Calculated properties

## orthorhombic V₈NiPd (space group Cmmm, No. 65)
PET-OMat-S (machine-learned potential) results
Hill shear modulus: 42.30 GPa
isotropic Young's modulus in the Voigt–Reuss–Hill (VRH) scheme: 117.6 GPa
highest Γ-point phonon frequency of the simulation cell: 292.4 cm^-1
ν (Hill average): 0.390
vL (polycrystal): 5.755 km s⁻¹
polycrystalline transverse sound velocity: 2.445 km s⁻¹

## tetragonal TaNbCu₃Ti₃ (space group P4mm, No. 99)
PBEsol results
enthalpy of formation: 0.05 eV/atom